According to HISS+SOC, AgRh2Ge [P4/mmm] (P4/mmm-type order, 67% pairs of dissimilar atoms) (remark: doubtful: it includes the strain energy of another functional's geometry) has a relative energy vs. Fm-3m ordering of 92.08 meV/atom.

According to DFT (PBEsol), HgSr2Ge [Pm-3m] (remark: doubtful) has a relative energy vs. Fm-3m ordering of 44.76 meV/atom.